Compound  System  Method  Remark  Vibrational frequency in the harmonic approximation [cm⁻¹]
α-cristobalite SiO₂(101) surface with 4.9 single silanol groups per nm²  loss peak (mostly the O-H stretch of OH bonded to Si) in the infrared difference spectrum (after less before, reacting groups only, field normal to the surface, 20 cm-1 line width) of the step O-SiMe3* + GaMe3 → O-GaMe2* + SiMe4 (earlier: SiMe3(NMe2) binds at O-H and loses NMe2 as HNMe2), cell area 1.6 nm²  r2SCAN+rVV10  such values missed their lab check in r2SCAN+rVV10; the product may have lower forms  3783